| Formula | Space group | Case | Method | Remark | Result |
|---|---|---|---|---|---|
| Fe2Co3Ni3 | Pmmm | +4.5% biaxial strain in the (001) plane, other dimensions held | DFT-PBE | - | calculated energy band gap 0.0 eV |
| Ge2Si | I-4m2, #119 | biaxial ε∥ = +1%, (110) plane | rev-vdW-DF2 | without LO-TO splitting | highest optical phonon frequency at Γ 385 cm⁻¹ |